DFT results

1. W4Mo4Cr (space group Fmmm), (010) surface, 4.7 Å film: GGA-PBEsol density of states within about 0.2 eV of the Fermi level 0.982 states/eV per atom
2. CrSi (space group P4/nmm), (100) surface, 10.5 Å film: GGA-PBEsol density of states within about 0.2 eV of the Fermi level 0.656 states/eV per atom, spin polarisation near the Fermi level 4.72 %, largest spin moment on one atom 1.825 μB
3. EuPdGe$_{3}$ (100) (space group I4mm), thickness t = 4.4 Å: HSE density of states within about 0.2 eV of the Fermi level 0.291 states/eV per atom, spin polarisation near the Fermi level 26.52 %, largest spin moment on one atom 6.989 μB
4. VW$_{2}$CN$_{2}$ (11$\bar{2}$0) (space group P$\bar{6}$m2), thickness t = 5.7 Å: HSE density of states within about 0.2 eV of the Fermi level 0.352 states/eV per atom
5. Zr5Rh4Cu (space group P4/mmm): HSE density of states within about 0.2 eV of the Fermi level 0.621 states/eV per atom
6. Y2RuCo (space group Fm-3m), (110) surface, 7.1 Å film: PBEsol+SOC density of states within about 0.2 eV of the Fermi level 1.301 states/eV per atom, largest spin moment on one atom 0.855 μB, largest orbital moment on one atom, in size 0.102 μB
7. Sc$_{4}$RuPd$_{3}$ (110) (space group P4/mmm), thickness t = 4.5 Å: HSE (remark: doubtful) density of states within about 0.2 eV of the Fermi level 0.564 states/eV per atom
8. SrTaIr (100) (space group P4/nmm), thickness t = 11.3 Å: GGA-PBEsol density of states within about 0.2 eV of the Fermi level 1.046 states/eV per atom
9. NbRh$_{2}$Al$_{3}$ (space group P4/mmm): HSEsol+SOC density of states within about 0.2 eV of the Fermi level 0.298 states/eV per atom
10. Y$_{3}$PdZn$_{2}$ (space group P4/mmm): DFT-LDA density of states within about 0.2 eV of the Fermi level 0.709 states/eV per atom
11. W$_{3}$Ag (010) (space group Immm), thickness t = 8.8 Å: GGA-PBEsol density of states within about 0.2 eV of the Fermi level 0.813 states/eV per atom
12. Y$_{2}$Ni$_{3}$Cu (10$\bar{1}$0) (space group P6$_{3}$/mmc), thickness t = 13.2 Å: r²SCAN density of states within about 0.2 eV of the Fermi level 0.657 states/eV per atom
13. Mo3Pd2N (space group P4132), (001) surface, 8.5 Å film: r2SCAN+SOC density of states within about 0.2 eV of the Fermi level 0.725 states/eV per atom
14. Sr$_{2}$IrNiO$_{6}$ (100) (space group I4/m), thickness t = 8.2 Å: GGA-PBEsol density of states within about 0.2 eV of the Fermi level 0.454 states/eV per atom, spin polarisation near the Fermi level -22.81 %, largest spin moment on one atom 1.287 μB
15. TiMo$_{2}$Al (110) (space group F$\bar{4}$3m), thickness t = 11.0 Å: HSE density of states within about 0.2 eV of the Fermi level 0.490 states/eV per atom
16. Au$_{3}$CuIn (space group Pmmn): r²SCAN density of states within about 0.2 eV of the Fermi level 0.334 states/eV per atom